DFT results

formula; space group; method; electrons per atom (filled shells, La 5d); band centre from the Fermi level (filled shells, La 5d) [eV]; electrons per atom (filled shells, La 4f); band centre from the Fermi level (filled shells, La 4f) [eV]; electrons per atom (filled shells, Ru 4d); band centre from the Fermi level (filled shells, Ru 4d) [eV]
monoclinic La₄RuCu; C2/c; r2SCAN; 2.3; -1.47; 0.2; -1.37; 7.3; -2.14